{"compound": "elementary step NH3* + Cl* ⟶ NH2* + HCl* on Cl-precovered Ru(0001) at 5.9 Cl per nm²", "system": "supercell area of 1.02 nm²", "method": "rev-vdW-DF2", "N-H distance in the transition state (breaking bond) [Å]": 1.69, "H-Cl distance in the transition state (forming bond) [Å]": 1.41, "magnitude of the transition state's imaginary frequency (rigid slab) [cm-1]": 286, "net Bader charge on the adsorbate in the transition state [e]": -0.32, "zero-point correction to the forward barrier [eV]": -0.17}